Simulation summary

Task: estimate the DFT (r2SCAN) result for dilute substitutional B on the Si site in YNi2Si in Pnma (remark: with a chemical potential of -1.57 eV for the replaced atom).
Answer: enthalpy of solution from the pure element 0.03 eV